Task: estimate the DFT-LDA result for fcc Ni.
Answer: DOS within ~0.2 eV of E_F 1.635 states/eV per atom, Fermi-surface average of v_F 2.923 10⁵ m/s, spin polarization near E_F -78.44 %, Hill-averaged shear modulus G_H 108.3 GPa, isotropic Young's modulus in the Voigt–Reuss–Hill (VRH) scheme 284.1 GPa and elastic stiffness constant C11 337.6 GPa
Experiment gives Ni (Fm-3m) a shear modulus of 77 GPa (annealed), a Young's modulus of 210 GPa (approximate) and a C11 of 250 GPa (298 K).